Calculated properties

According to r2SCAN+rVV10, Tl3NpS3 (space group P21/m) has a states at the Fermi level per eV per atom of its element (Tl 6s) of 0.013, a states at the Fermi level per eV per atom of its element (Tl 6p) of 0.17, a states at the Fermi level per eV per atom of its element (Np 6d) of 0.039, a states at the Fermi level per eV per atom of its element (Np 5f) of 0.29 and a states at the Fermi level per eV per atom of its element (S 3p) of 0.027.
According to DFT-r2SCAN, Fe3N2 (space group Pbcm) has a states at the Fermi level per eV per atom of its element (Fe 3d) of 0.39 and a states at the Fermi level per eV per atom of its element (N 2p) of 0.059.
At the DFT-r2SCAN level, Ti6CuSn2 (space group P-62m) shows a states at the Fermi level per eV per atom of its element (Ti 3d) of 0.80, a states at the Fermi level per eV per atom of its element (Cu 3d) of 0.10, a states at the Fermi level per eV per atom of its element (Sn 5s) of 0.007 and a states at the Fermi level per eV per atom of its element (Sn 5p) of 0.14.
At the r2SCAN+rVV10 level, TiNb2Se4S2 (space group R3m) shows a states at the Fermi level per eV per atom of its element (Ti 3d) of 1.43, a states at the Fermi level per eV per atom of its element (Nb 4d) of 0.39, a states at the Fermi level per eV per atom of its element (Se 4p) of 0.067 and a states at the Fermi level per eV per atom of its element (S 3p) of 0.11.
At the DFT-r2SCAN level, Y2Pt4InGe3 (space group P-4m2) shows a states at the Fermi level per eV per atom of its element (Y 4d) of 0.67, a states at the Fermi level per eV per atom of its element (Pt 5d) of 0.47, a states at the Fermi level per eV per atom of its element (In 5s) of 0.045, a states at the Fermi level per eV per atom of its element (In 5p) of 0.27, a states at the Fermi level per eV per atom of its element (Ge 4s) of 0.033 and a states at the Fermi level per eV per atom of its element (Ge 4p) of 0.40.
According to DFT-r2SCAN, ScAu3Zn2 (space group P-3m1) has a states at the Fermi level per eV per atom of its element (Sc 3d) of 0.84, a states at the Fermi level per eV per atom of its element (Au 5d) of 0.064 and a states at the Fermi level per eV per atom of its element (Zn 3d) of 0.006.
At the DFT-r2SCAN level, LaPdZn6 (space group P4/mmm) shows a states at the Fermi level per eV per atom of its element (La 5d) of 1.40, a states at the Fermi level per eV per atom of its element (La 4f) of 0.094, a states at the Fermi level per eV per atom of its element (Pd 4d) of 0.11 and a states at the Fermi level per eV per atom of its element (Zn 3d) of 0.009.
At the DFT-r2SCAN level, Zr2Ta3Si4 (space group P21/c) shows a states at the Fermi level per eV per atom of its element (Zr 4d) of 0.41, a states at the Fermi level per eV per atom of its element (Ta 5d) of 0.45 and a states at the Fermi level per eV per atom of its element (Si 3p) of 0.075.
At the DFT-r2SCAN level, LaGa (space group Pm-3m) shows a states at the Fermi level per eV per atom of its element (La 5d) of 0.49, a states at the Fermi level per eV per atom of its element (La 4f) of 0.059, a states at the Fermi level per eV per atom of its element (Ga 4s) of 0.031 and a states at the Fermi level per eV per atom of its element (Ga 4p) of 0.22.
At the DFT-r2SCAN level, Zr5AlSn2 (space group I4/mcm) shows a states at the Fermi level per eV per atom of its element (Zr 4d) of 1.13, a states at the Fermi level per eV per atom of its element (Al 3p) of 0.17, a states at the Fermi level per eV per atom of its element (Sn 5s) of 0.013 and a states at the Fermi level per eV per atom of its element (Sn 5p) of 0.15.
At the DFT-r2SCAN level, BaGeN (space group C2/m) shows a states at the Fermi level per eV per atom of its element (Ba 5d) of 0.11, a states at the Fermi level per eV per atom of its element (Ge 4s) of 0.008, a states at the Fermi level per eV per atom of its element (Ge 4p) of 0.12 and a states at the Fermi level per eV per atom of its element (N 2p) of 0.12.
According to DFT-r2SCAN, Mn6ZnGe6 (space group P6/mmm) has a states at the Fermi level per eV per atom of its element (Mn 3d) of 0.41, a states at the Fermi level per eV per atom of its element (Zn 3d) of 0.008, a states at the Fermi level per eV per atom of its element (Ge 4s) of 0.029 and a states at the Fermi level per eV per atom of its element (Ge 4p) of 0.18.
At the DFT-r2SCAN level, La8AuGe5 (space group I-4) shows a states at the Fermi level per eV per atom of its element (La 5d) of 0.85, a states at the Fermi level per eV per atom of its element (La 4f) of 0.069, a states at the Fermi level per eV per atom of its element (Au 5d) of 0.034, a states at the Fermi level per eV per atom of its element (Ge 4s) of 0.014 and a states at the Fermi level per eV per atom of its element (Ge 4p) of 0.17.
At the DFT-r2SCAN level, TmCo5P3 (space group Pnma) shows a states at the Fermi level per eV per atom of its element (Tm 5d) of 0.26, a states at the Fermi level per eV per atom of its element (Co 3d) of 0.52 and a states at the Fermi level per eV per atom of its element (P 3p) of 0.13.
At the DFT-r2SCAN level, CaCu5-type YCu5 (space group P6/mmm) shows a states at the Fermi level per eV per atom of its element (Y 4d) of 0.84 and a states at the Fermi level per eV per atom of its element (Cu 3d) of 0.13.
According to DFT-r2SCAN, Cr23C6-type Ni23B6 has a states at the Fermi level per eV per atom of its element (Ni 3d) of 0.82 and a states at the Fermi level per eV per atom of its element (B 2p) of 0.15.
At the DFT-r2SCAN level, HfPd2Ga2 (space group Pmmn) shows a states at the Fermi level per eV per atom of its element (Hf 5d) of 0.91, a states at the Fermi level per eV per atom of its element (Pd 4d) of 0.23, a states at the Fermi level per eV per atom of its element (Ga 4s) of 0.044 and a states at the Fermi level per eV per atom of its element (Ga 4p) of 0.25.
At the DFT-r2SCAN level, Sc9Al3O2 (space group P-3m1) shows a states at the Fermi level per eV per atom of its element (Sc 3d) of 0.85, a states at the Fermi level per eV per atom of its element (Al 3p) of 0.071 and a states at the Fermi level per eV per atom of its element (O 2p) of 0.045.
According to DFT-r2SCAN, Li3MnPtO6 (space group C2) has a states at the Fermi level per eV per atom of its element (Mn 3d) of 0.075, a states at the Fermi level per eV per atom of its element (Pt 5d) of 0.50 and a states at the Fermi level per eV per atom of its element (O 2p) of 0.16.
According to DFT-r2SCAN, Mg5Cu3 (space group P4/mmm) has a states at the Fermi level per eV per atom of its element (Cu 3d) of 0.045.
According to DFT-r2SCAN, LiY6In5 (space group Cmmm) has a states at the Fermi level per eV per atom of its element (Y 4d) of 0.79, a states at the Fermi level per eV per atom of its element (In 5s) of 0.012 and a states at the Fermi level per eV per atom of its element (In 5p) of 0.16.
At the DFT-r2SCAN level, LaNi2Si2N (space group I4/mmm) shows a states at the Fermi level per eV per atom of its element (La 5d) of 0.58, a states at the Fermi level per eV per atom of its element (La 4f) of 0.16, a states at the Fermi level per eV per atom of its element (Ni 3d) of 0.59, a states at the Fermi level per eV per atom of its element (Si 3p) of 0.29 and a states at the Fermi level per eV per atom of its element (N 2p) of 0.15.
At the DFT-r2SCAN level, MgAlB4 (space group Pbam) shows a states at the Fermi level per eV per atom of its element (Al 3p) of 0.046 and a states at the Fermi level per eV per atom of its element (B 2p) of 0.097.
At the r2SCAN+rVV10 level, CaPdBi (space group F-43m) shows a states at the Fermi level per eV per atom of its element (Ca 3d) of 0.46, a states at the Fermi level per eV per atom of its element (Pd 4d) of 0.47, a states at the Fermi level per eV per atom of its element (Bi 6s) of 0.016 and a states at the Fermi level per eV per atom of its element (Bi 6p) of 1.07.